Calculated properties

Crystal  Space group  Case  Functional  Remark  Result
wurtzite GaN  -  Ge–N complex (Ge_Ga–N_i), M_tot = 1 μ_B at q = +1, M_tot = 0 μ_B at q = 0  DD-r²SCAN  -  mass-weighted lattice relaxation ΔQ between the +1 and 0 charge states 2.09 amu^½ Å; maximum ionic displacement between the +1 and 0 charge states 0.22 angstrom
TaN  P-62m  B migration by the interstitial mechanism, at rest B takes a site of N and pushes that atom out  r²SCAN+rVV10 on rescaled r²SCAN geometries  not checked against measurements  3D migration energy barrier E_m without zero-point correction 3.45 eV; migration energy E_m for three-dimensional diffusion including r2SCAN ZPE 3.46 eV
clean W(110) surface  -  surface W atom (bonded to 10 W, and to 3 C of the adsorbate; 0.1 Å above the adsorbate-free surface's top heavy atom) beside intact adsorbed (benzene)(1,3-cyclohexadiene)ruthenium, adsorbate coverage of 0.88 per nm²  r²SCAN on r²SCAN+rVV10 geometries  partly dissociated, with a bond stretched by over 18%  W Bader charge (ground state) 0.39 e; W Bader charge (core-hole state, incl. hole charge) -0.21 e
SiO2 on 4H-SiC(11-20)  -  Si atom (bonded to 4 O at 1.61 to 1.62 Å; 3.6 Å from the defect's centre; 3.3 Å into the amorphous SiO2 from the other interface) at interstitial C (charge 0; 4.7 Å into the amorphous SiO2 from the interface) in a stack  PBEsol ΔSCF on HSE06 geometries  atoms' shifts narrowly missed their lab check; one small model of the interface; the frozen core made Si's shifts 12% too large in test molecules  Si 2p core-level shift relative to the same atom in the defect-free structure 0.06 eV; initial-state part of the defect-induced Si 2p BE shift (same atom, with vs. without the defect) 0.10 eV; final-state contribution to the Si 2p core-level shift relative to the same atom without the defect -0.04 eV